First-principles data

crystal & case & functional & remark & result \\
\hline
amorphous Si3N4, surface groups: 4.3 NH2/nm² + 4.3 NH/nm² & reaction PhCOOH → C7H5O2* + H* (PhCOOH = benzoic acid), 1.16 nm² supercell, gas pressure 10 Pa & transition-state theory on HSE06-D3(BJ)//r2SCAN+rVV10 & r2SCAN+rVV10 missed its lab check on sticking probabilities; its edge-sharing tetrahedra may be unusually reactive; no saddle was found; one patch of a glass that a learned potential made; the product can fall back, so it assumes a further step that takes 1 s; the slab has a lower form & log10 of the net turnover frequency in s⁻¹ at 150 °C, neglecting competing reactions 1.6; log10 of the net turnover frequency in s⁻¹ at 250 °C, neglecting competing reactions -1.5; log10 of the net turnover frequency in s⁻¹ at 350 °C, neglecting competing reactions -3.5; log10 of the net turnover frequency in s⁻¹ at 450 °C, neglecting competing reactions -5.0 \\
amorphous SiO2 with 4.1 OH per nm² & reaction Ru(PhEt)(Et-chd) → Ru(PhEt)* + Et-chd (Ru(PhEt)(Et-chd) = (1-ethyl-1,4-cyclohexadiene)(ethylbenzene)ruthenium) at a full inhibitor layer of butylphosphonic acid (bound by BuPO3H2 + OH* → PC4H10O3* + H2O; 3.4 per nm²), 1.45 nm² cell, gas at 10 Pa & transition-state theory on rev-vdW-DF2//r2SCAN+rVV10 & not checked against measurements; a spectator ligand has slipped on or left its metal; from a constrained structure, not a true saddle; one patch of a glass that a learned potential made; the constraint may raise the top; the slab has a lower form; the true top may be higher; with estimated vibrations & log10 of the net turnover frequency in s⁻¹ at 150 °C, neglecting competing reactions -48.1; log10 of the net turnover frequency in s⁻¹ at 250 °C, neglecting competing reactions -39.3; log10 of the net turnover frequency in s⁻¹ at 350 °C, neglecting competing reactions -33.3 \\
bare Ru(0001) & reaction SiMe3(OMe) → SiMe3* + OMe* (SiMe3(OMe) = methoxytrimethylsilane), 1.01 nm² cell, gas at 10 Pa & transition-state theory on r2SCAN+rVV10 & this method missed its lab check on sticking probabilities; crowded by its periodic images; from a constrained structure, not a true saddle; the product can fall back, so it assumes a further step that takes 1 s; with estimated vibrations & log10 of the net turnover frequency in s⁻¹ at 150 °C, neglecting competing reactions 2.2; log10 of the net turnover frequency in s⁻¹ at 250 °C, neglecting competing reactions -0.8; log10 of the net turnover frequency in s⁻¹ at 350 °C, neglecting competing reactions -3.0; log10 of the net turnover frequency in s⁻¹ at 450 °C, neglecting competing reactions -4.6 \\
clean W(110) surface & reaction Hf(MeCp)2Me(OMe) → Hf(MeCp)2(OMe)* + Me* (Hf(MeCp)2Me(OMe) = methoxo(methyl)bis(methylcyclopentadienyl)hafnium) at a full inhibitor layer of 3-hexyne (bound by hexyne → C6H9* + ½ H2; 3.4 per nm²), 1.48 nm² supercell, gas pressure 10 Pa & transition-state theory on optB88-vdW//r2SCAN+rVV10 & not checked against measurements; a product has no bond to the surface, and might desorb; with estimated vibrations & log10 of the net turnover frequency in s⁻¹ at 150 °C, neglecting competing reactions -29.0; log10 of the net turnover frequency in s⁻¹ at 250 °C, neglecting competing reactions -24.5; log10 of the net turnover frequency in s⁻¹ at 350 °C, neglecting competing reactions -21.4 \\